DFT results

## Ag9Cu (P4/m), (110) surface, 9.0 Å film
HSE06 hybrid DFT results
DOS within ~0.2 eV of EF: 0.273 states/eV per atom

## rhombohedral La3SeO3 (R-3), neutral La self-interstitial, 28-atom cell
SCAN0 results
remark: doubtful
net μ_spin per cell: 0.500 μB
highest spin moment of any atom: 0.216 μB

## TaMoReS6, neutral Mo-on-S antisite (next to 1 Re and 2 Ta) in a sheet, 27-atom cell
r2SCAN meta-GGA results
net μ_spin per cell: 2 μB
highest spin moment of any atom: 1.860 μB

## HgTeSe2, Sb at the Se position in a sheet, 1 in 24
HLE17 results
net μ_spin per cell: 1 μB
highest spin moment of any atom: 0.102 μB

## triclinic Ga5In2Sb7 (P1), Te at the Sb position (site 5 of 7), 1 in 14
PET-MAD-S 1.6 (machine-learned potential) results
substitutional energy: -0.1 eV

## cubic TiNaCs2F6 (Fm-3m), (110) face, 9.3 Å film
HSE06 hybrid DFT results
magnetic moment: 0.1 μB/atom

## triclinic Zr2Hf2N3 (P-1), neutral N-site vacancy (next to 2 Hf and 4 Zr), 28-atom cell
r²SCAN+SOC results
DOS within ~0.4 eV of EF: 0.379 states/eV per atom

## YMn2Ge2 (I4/mmm), neutral Y interstitial, 25-atom cell
mBEEF results
DOS within ~0.4 eV of EF: 0.544 states/eV per atom
near-EF spin polarization: -36.27 %
net μ_spin per cell: 33.41 μB
highest spin moment of any atom: 3.658 μB

## orthorhombic GaNi2AgF8 (Cmmm), (010) face, 10.1 Å film
PBEsol+DMFT results
maximum dynamically screened moment of a d shell in the paramagnetic state: 1.943 μB
max. instantaneous d moment: 1.958 μB

## monoclinic SnPb4S5 (C2/m), Cl at the S position (next to 5 Pb and 1 Sn), 1 in 15
r2SCAN meta-GGA results
remark: doubtful
substitutional energy: -0.6 eV

## monoclinic FeSc2SiGe (C2/m)
vdW-DF3-opt2 results
V/N: 16 Å³ per atom

## cubic IrAgCs2Cl6 (Fm-3m)
mBEEF results
electron effective mass m*: 0.41 mₑ